Crystal  Case  Method  Remark  Energy relative to the mean of the two neighbouring charge states (positive if this form is never stable) [eV]
amorphous InGaZnO4 of low density (4.75 g/cm³)  O vacancy (charge +1; the missing O was bonded to 3 In; nearest metals In at 2.2 Å, In at 2.3 Å, In at 3.0 Å, Zn at 3.2 Å and In at 3.7 Å)  HSE06  not checked against measurements; a learned potential made the glass  0.17